According to DFT-r2SCAN, tetragonal SiS₂ has an avg. on-site spring constant k of Si of 303 N/m and an avg. on-site spring constant k of S of 178 N/m. At the DFT-r2SCAN level, TiGe₂ (P6₂22) shows an avg. on-site spring constant k of Ti of 157 N/m and an avg. on-site spring constant k of Ge of 113 N/m. At the DFT-r2SCAN level, AlIn₂MnS₆ (C2/c) shows an avg. on-site spring constant k of Mn of 136 N/m, an avg. on-site spring constant k of In of 153 N/m, an avg. on-site spring constant k of Al of 125 N/m and an avg. on-site spring constant k of S of 132 N/m. According to DFT-r2SCAN, Li₂Cu₃Se₄O₁₄ (C2/c) has an avg. on-site spring constant k of Li of 54 N/m, an avg. on-site spring constant k of Cu of 213 N/m, an avg. on-site spring constant k of Se of 704 N/m and an avg. on-site spring constant k of O of 251 N/m. At the DFT-r2SCAN level, thiospinel Cr₂CuS₄ shows an avg. on-site spring constant k of Cu of 99 N/m, an avg. on-site spring constant k of Cr of 159 N/m and an avg. on-site spring constant k of S of 149 N/m. According to DFT-r2SCAN, Pt₃Ca₂O₈ (C2/m) has an avg. on-site spring constant k of Ca of 128 N/m, an avg. on-site spring constant k of Pt of 675 N/m and an avg. on-site spring constant k of O of 237 N/m. At the r2SCAN+rVV10 level, AlOCl (Pmmn) shows an avg. on-site spring constant k of Al of 283 N/m, an avg. on-site spring constant k of O of 286 N/m and an avg. on-site spring constant k of Cl of 119 N/m. According to r2SCAN+U, CuCrP₂O₈ (P2₁/m) has an avg. on-site spring constant k of Cu of 228 N/m, an avg. on-site spring constant k of Cr of 344 N/m, an avg. on-site spring constant k of P of 883 N/m and an avg. on-site spring constant k of O of 334 N/m. According to DFT-r2SCAN, Ga₂Cu₂TeSe₃ (C2) has an avg. on-site spring constant k of Cu of 64 N/m, an avg. on-site spring constant k of Ga of 140 N/m, an avg. on-site spring constant k of Te of 147 N/m and an avg. on-site spring constant k of Se of 138 N/m. According to r2SCAN+U, MnLaSbO₆ (P312) has an avg. on-site spring constant k of La of 143 N/m, an avg. on-site spring constant k of Mn of 476 N/m, an avg. on-site spring constant k of Sb of 597 N/m and an avg. on-site spring constant k of O of 220 N/m. At the DFT-r2SCAN level, Au₂LaSi₂ (I4/mmm) shows an avg. on-site spring constant k of La of 102 N/m, an avg. on-site spring constant k of Au of 71 N/m and an avg. on-site spring constant k of Si of 125 N/m. At the DFT-r2SCAN level, Be₂BaN₂ (I4/mcm) shows an avg. on-site spring constant k of Ba of 103 N/m, an avg. on-site spring constant k of Be of 262 N/m and an avg. on-site spring constant k of N of 263 N/m. According to DFT-r2SCAN, BeZnO₂ (I4̄2d) has an avg. on-site spring constant k of Zn of 195 N/m, an avg. on-site spring constant k of Be of 238 N/m and an avg. on-site spring constant k of O of 263 N/m. At the DFT-r2SCAN level, Ba₂Sb₂O₅ (P2₁/c) shows an avg. on-site spring constant k of Ba of 93 N/m, an avg. on-site spring constant k of Sb of 320 N/m and an avg. on-site spring constant k of O of 142 N/m. At the r2SCAN+rVV10 level, Sn₃S₄ (C2/m) shows an avg. on-site spring constant k of Sn of 102 N/m and an avg. on-site spring constant k of S of 94 N/m. According to r2SCAN+rVV10, Cu2CdSnTe2S2 (Fmm2) has an avg. on-site spring constant k of Cu of 58 N/m, an avg. on-site spring constant k of Cd of 81 N/m, an avg. on-site spring constant k of Sn of 169 N/m, an avg. on-site spring constant k of Te of 128 N/m and an avg. on-site spring constant k of S of 118 N/m. According to r2SCAN+U, UCaKCl₆ (P3̄1c) has an avg. on-site spring constant k of K of 24 N/m, an avg. on-site spring constant k of Ca of 94 N/m, an avg. on-site spring constant k of U of 162 N/m and an avg. on-site spring constant k of Cl of 53 N/m. At the r2SCAN+rVV10 level, SiAs4Se8 (F-43m) shows an avg. on-site spring constant k of Si of 202 N/m, an avg. on-site spring constant k of As of 99 N/m and an avg. on-site spring constant k of Se of 100 N/m. At the DFT-r2SCAN level, SnZnAsP (R3m) shows an avg. on-site spring constant k of Zn of 96 N/m, an avg. on-site spring constant k of Sn of 177 N/m, an avg. on-site spring constant k of As of 146 N/m and an avg. on-site spring constant k of P of 159 N/m. According to DFT-r2SCAN, PdZnMgO₄ (Imma) has an avg. on-site spring constant k of Mg of 205 N/m, an avg. on-site spring constant k of Zn of 161 N/m, an avg. on-site spring constant k of Pd of 602 N/m and an avg. on-site spring constant k of O of 233 N/m. According to r2SCAN+rVV10, K2HI (Pnma) has an avg. on-site spring constant k of K of 28 N/m, an avg. on-site spring constant k of H of 23 N/m and an avg. on-site spring constant k of I of 29 N/m. According to r2SCAN+rVV10, Sb4Se3S3 (Pmc21) has an avg. on-site spring constant k of Sb of 101 N/m, an avg. on-site spring constant k of Se of 93 N/m and an avg. on-site spring constant k of S of 86 N/m. According to DFT-r2SCAN, ZnCu₂GeTe₂S₂ (Fmm2) has an avg. on-site spring constant k of Cu of 66 N/m, an avg. on-site spring constant k of Zn of 79 N/m, an avg. on-site spring constant k of Ge of 173 N/m, an avg. on-site spring constant k of Te of 139 N/m and an avg. on-site spring constant k of S of 124 N/m. At the r2SCAN+U level, NiAgSrF₆ (P2₁/c) shows an avg. on-site spring constant k of Ag of 161 N/m, an avg. on-site spring constant k of Sr of 127 N/m, an avg. on-site spring constant k of Ni of 248 N/m and an avg. on-site spring constant k of F of 93 N/m. According to r2SCAN+rVV10, AgIn3P2Se2 (P-4m2) has an avg. on-site spring constant k of Ag of 51 N/m, an avg. on-site spring constant k of In of 140 N/m, an avg. on-site spring constant k of P of 167 N/m and an avg. on-site spring constant k of Se of 120 N/m. At the r2SCAN+rVV10 level, K3Bi3HfSe8 (R-3m) shows an avg. on-site spring constant k of K of 34 N/m, an avg. on-site spring constant k of Bi of 92 N/m, an avg. on-site spring constant k of Hf of 127 N/m and an avg. on-site spring constant k of Se of 83 N/m. According to r2SCAN+rVV10, ZrMnTe₃ (P2₁/m) has an avg. on-site spring constant k of Mn of 56 N/m, an avg. on-site spring constant k of Zr of 137 N/m and an avg. on-site spring constant k of Te of 100 N/m. According to DFT-r2SCAN, Li6Zr2O7 (C2/c) has an avg. on-site spring constant k of Li of 65 N/m, an avg. on-site spring constant k of Zr of 397 N/m and an avg. on-site spring constant k of O of 180 N/m. At the DFT-r2SCAN level, VLa₄OSe₆ (P6₃mc) shows an avg. on-site spring constant k of La of 116 N/m, an avg. on-site spring constant k of V of 102 N/m, an avg. on-site spring constant k of O of 106 N/m and an avg. on-site spring constant k of Se of 90 N/m. At the DFT-r2SCAN level, MgZn3S4 (P-43m) shows an avg. on-site spring constant k of Mg of 125 N/m, an avg. on-site spring constant k of Zn of 107 N/m and an avg. on-site spring constant k of S of 149 N/m. At the r2SCAN+U level, NiMg₄O₅ (C2/m) shows an avg. on-site spring constant k of Mg of 191 N/m, an avg. on-site spring constant k of Ni of 206 N/m and an avg. on-site spring constant k of O of 198 N/m. At the r2SCAN+U level, Sr3Cr2TiO9 (C2) shows an avg. on-site spring constant k of Sr of 107 N/m, an avg. on-site spring constant k of Cr of 364 N/m, an avg. on-site spring constant k of Ti of 313 N/m and an avg. on-site spring constant k of O of 184 N/m.